Compound	Space group	Case	Theory	Remark	Result	measured
RbTlO	P4/nmm	(100) surface, 5.1 Å film	PBEsol	-	surface energy per unit area 0.13 J m⁻²	-
BaSrO2	P4/mmm	(110) surface, 8.0 Å film	MACE-MPA-0 (machine-learned potential)	-	surface energy per unit area 0.36 J m⁻²	-
Cs2Rb	Fmmm	(010) facet, slab thickness = 11.3 Å	PBEsol	doubtful	average DOS within approximately ±0.2 eV of the Fermi level 1.106 states/eV per atom	-
hexagonal ReB2	P63/mmc	-	r2SCAN	-	average DOS within approximately ±0.4 eV of the Fermi level 0.208 states/eV per atom	-
Bi4S7Sb2Te2	-	2D sheet	vdW-DF-C09	doubtful: it includes the strain energy of another functional's geometry	formation energy from the elements -0.28 eV per atom	-
PPbSY	P4/mmm	neutral S self-interstitial, relative to the pure elements, supercell of 32 atoms	PBEsol	-	E_form 0.97 eV	-
wurtzite cadmium sulphide	P6_3mc	(10-10) facet, slab thickness = 3.6 Å	PBE0@PBE	-	electron affinity 3.07 eV	CdS (P63mc): electron affinity = 4.5 eV (approximate value)
B1 rubidium fluoride	-	(001) facet, slab thickness = 8.6 Å	SCAN	-	electron affinity 0.41 eV	-